Calculated properties

| Crystal | Symmetry | System | Theory | Remark | Result |
|---|---|---|---|---|---|
| Ba2Ir2BGe2 | C2/m, #12 | neutral B vacancy (V_B), 28 atoms per supercell, pure elements as reference | PBEsol | - | defect formation energy 1.6 eV |
| Ga2TeSe | Pnma | sheet, 2 layers | LDA | - | electron affinity 4.1 eV |
| orthorhombic dibarium silicate | - | Mg substituting for Ba (Mg_Ba) (20-fold site), substituted fraction x = 1/8 | DD-PBE0 | - | theoretical widest gap near the Fermi level 6.482 eV; theoretical gap between filled and empty levels 6.482 eV |
| WAlO4 | C2/m, #12 | Re substituting for W (Re_W), substituted fraction x = 1/6 | r2SCAN+D3(BJ)-ATM | doubtful: it includes the strain energy of another functional's geometry | substitution energy 1.9 eV |